Q: What does r2SCAN+rVV10 give for an N atom (bonded to 3 F, and to Ir of the surface) of intact adsorbed NF3 on Ir(111), with a quarter layer of O in fcc hollows (2×2) (coverage 0.98 per nm²) (remark: at best metastable, as a reacted form is lower)?
A: The r(N-F) is 1.39 Å, the adsorbate–substrate bond distance d(N–Ir) is 2.07 Å and the vertical distance above the highest heavy atom of the adsorbate-free surface is 1.0 Å.